Calculated properties

formula & symmetry & system & method & remark & defect formation energy [eV] \\
\hline
Ge$_2$Si$_{13}$C & Cm & neutral Si-site vacancy (site 2 of 13), 32-atom simulation cell, with respect to the elemental phases & r²SCAN & doubtful: it includes the strain energy of another functional's geometry & 2.32 \\
Ga$_5$AlN$_6$ & Pmm2 & neutral F interstitial, 48-atom simulation cell, with respect to the elemental phases & DFT-LDA & doubtful: it includes the strain energy of another functional's geometry & 0.52 \\
Y$_4$As$_3$Te & Pmmm & neutral Te-site vacancy, 32-atom simulation cell, with respect to the elemental phases & DFT-LDA & doubtful: it includes the strain energy of another functional's geometry & 3.98 \\
TiNbGaC & P6$_3$mc & neutral Ga interstitial, 32-atom simulation cell, with respect to the elemental phases & HSE & doubtful: it includes the strain energy of another functional's geometry & 1.68 \\
MgMnBi$_2$S$_4$Cl$_2$ & C2/m & neutral S-site vacancy (4-fold site), 30-atom simulation cell, with respect to the elemental phases & r2SCAN+rVV10 & not the ground state; doubtful: it includes the strain energy of another functional's geometry & 2.49 \\
BaGaAl & P4/nmm & neutral Ga-site vacancy, 24-atom simulation cell, with respect to the elemental phases & PET-MAD-S 1.6 (machine-learned potential) & - & 1.90 \\
Nb$_3$CN$_2$ & Cmc2$_1$ & neutral Nb-site vacancy (next to 1 C and 5 N), 24-atom simulation cell, with respect to the elemental phases & vdW-DF3-opt1 & doubtful: it includes the strain energy of another functional's geometry & 3.36 \\
NaAuO$_2$ & Cmcm & neutral O interstitial, 48-atom simulation cell, with respect to the elemental phases & optB88-vdW & doubtful: it includes the strain energy of another functional's geometry & 0.73 \\
InGa$_3$Se$_4$ & - & neutral In-site vacancy in a sheet, 32-atom simulation cell, with respect to the elemental phases & GGA-PBEsol & - & 2.31 \\
SrNbO$_3$ & R-3c & neutral Nb-site vacancy, 40-atom simulation cell, with respect to the elemental phases & MACE-MPA-0 (machine-learned potential) & - & 1.71 \\
Au$_3$Zn$_{13}$ & Amm2 & neutral Zn-on-Au antisite (next to 1 Au and 11 Zn), 32-atom simulation cell, Au-rich chemical potentials & GGA-PBEsol & doubtful & 0.78 \\
CrCo2Zn2 & I4/mmm & neutral H interstitial, 25-atom cell, from the pure elements & HSE & doubtful: it includes the strain energy of another functional's geometry & 0.06 \\
NiCu$_2$Al$_2$ & R3m & neutral Cu-on-Al antisite (next to 6 Al and 6 Cu), 35-atom simulation cell, with respect to the elemental phases & HSE & doubtful: it includes the strain energy of another functional's geometry & -0.32 \\
Hf$_4$Ta$_2$Al$_3$C$_3$ & C2/c & neutral C-site vacancy (site 1 of 2), 24-atom simulation cell, with respect to the elemental phases & SevenNet-0 (machine-learned potential) & - & 2.88 \\
NbWV$_2$S$_8$ & P3m1 & neutral S-site vacancy (site 6 of 8), 36-atom simulation cell, with respect to the elemental phases & HSE06+D3(BJ) & doubtful: it includes the strain energy of another functional's geometry & 1.91 \\
Ga$_2$AlN$_2$As & Pm & neutral N-site vacancy (site 4 of 4), 24-atom simulation cell, with respect to the elemental phases & HSE & doubtful: it includes the strain energy of another functional's geometry & 2.93 \\